Computed values

H interstitial near the amorphous Al2O3/amorphous SiO2 interface, d = 3.5 Å from interface 2 into a-SiO2, bonding: 1 O (q = +1), 2 Al (q = -1); DFT (r2SCAN) (remark: one site in one model; shallow levels aren't counted; its depth differs with its charge); thermodynamically stable charge state with E_F at the valence band maximum of amorphous Al2O3 1 e; stable charge state with the Fermi level at the conduction band minimum of a-Al2O3 -1 e